When the (11-20) surface of BaIrPdO6 [P312] (7.8 Å film) is calculated with HSE12s, the largest spin moment on one atom is 0.785 μB.